r²SCAN run on Pb2O3 (Pmn2_1) finished: electron mass parallel to the b-axis = 0.17 m₀, electron effective mass along a = 0.31 m₀, effective mass of electrons along the crystallographic c axis = 0.46 m₀
r²SCAN+rVV10 run on NH4B11O16(OH)2 (C2/c) finished: electron mass 4° off the [101] direction = 0.57 m₀, electron mass parallel to the b-axis = 0.62 m₀, electron mass 13° off the [10−1] direction = 0.68 m₀
r²SCAN run on TlH2PO4 (P-1) finished: electron effective mass m_e* (4° off the b-axis) = 0.48 m₀, electron m* at 4° relative to the a axis = 1.1 m₀
r²SCAN+rVV10 run on Hg2KO2I (P6_222) finished: in-plane (ab) electron effective mass = 0.44 m₀, effective mass of electrons along the crystallographic c axis = 0.96 m₀
r²SCAN run on Er5B2O6F9 (C2/c) finished: electron m* at 2° relative to the a axis = 0.86 m₀, electron mass parallel to the b-axis = 1.0 m₀, effective electron mass at 2° to the ab-plane normal = 1.2 m₀
r²SCAN run on LaKP2S6 (P2_1/c) finished: electron mass parallel to the b-axis = 8.2 m₀, electron effective mass m_e* at 17° from c = 9.2 m₀, electron effective mass m* along a direction tilted 17° from the reciprocal axis a* = 17 m₀
r²SCAN+rVV10 run on Ca4BiSbS (Cmcm) finished: effective mass of electrons along the crystallographic c axis = 0.28 m₀, electron effective mass along a = 0.28 m₀, electron mass parallel to the b-axis = 1.1 m₀
r²SCAN+U run on PaMnCo2O6 (P1) finished: electron effective mass m_e* at 3° from c = 1.9 m₀, electron mass 13° off the [1−10] direction = 24 m₀, electron mass 11° off the [11−1] direction = 49 m₀
r²SCAN+rVV10 run on rhombohedral BiI3 (R-3) finished: in-plane (ab) electron effective mass = 0.62 m₀, effective mass of electrons along the crystallographic c axis = 2.6 m₀
r²SCAN run on Ir3Si5 (P2_1/c) finished: electron mass parallel to the b-axis = 1.9 m₀, electron m* at 25° relative to the a axis = 2.8 m₀, effective electron mass at 25° to the ab-plane normal = 4.8 m₀
r²SCAN+rVV10 run on C10H19Cl2N5O2 (P2_1) finished: electron mass parallel to the b-axis = 5.2 m₀
r²SCAN+U run on URb2OCl5 (I4mm) finished: in-plane (ab) electron effective mass = 7.8 m₀